Computed values

r2SCAN run on CuZr4O2(010) slab (space group Cmcm, orthorhombic) finished: surface energy γ = 1.71 J m⁻²
r2SCAN run on Co2BaSi2 (space group I4/mmm, tetragonal) finished: density ρ = 5.54 g/cm³, energy above the convex hull of competing phases = 24 meV atom⁻¹, E_coh = 4.57 eV atom⁻¹, total DOS at the Fermi energy = 0.29 per eV per atom